{"formula": "CCHCHCHC on Cu(111)", "xc": "rev-vdW-DF2", "shortest adsorbate-to-substrate C–Cu bond distance [Å]": 1.93, "max. C-C bond length (adsorbate) [Å]": 1.40, "longest C-H bond length in the adsorbate [Å]": 1.10}